an O vacancy near the interface of amorphous SiO2 on amorphous InGaZnO4 (model 2) (3.2 Å into the amorphous InGaZnO4 from interface 1, total charge +2, reaction: H in the O vacancy + H on a nearby anion → the vacancy + H2) was studied in r2SCAN + transition-state theory with a kT/h prefactor (remark: one path at one site in one model; not checked against measurements), where its log10 of the zero-point-corrected forward rate per second (at 125 °C) equals -10.6 and its log10 of the zero-point-corrected forward rate per second (at 400 °C) equals -0.8. a Si dangling bond (backed by two O and one Si) near the interface of SiO2 on Si0.75Ge0.25(110) strained to Si (1.4 Å into the amorphous SiO2 from interface 1, total charge 0, reaction: Si-H → bare Si + H in a nearby bond) was studied in RPBE + transition-state theory with a kT/h prefactor (remark: one path at one site in one model; the bonds that change differ from those named; a lower spin state wasn't relaxed; the same calculation in HSE06 missed its lab check), where its log10 of the zero-point-corrected forward rate per second (at 125 °C) equals -22.4, its log10 of the zero-point-corrected forward rate per second (at 400 °C) equals -7.7, its log10 of the zero-point-corrected reverse rate per second (at 125 °C) equals 6.8 and its log10 of the zero-point-corrected reverse rate per second (at 400 °C) equals 9.5.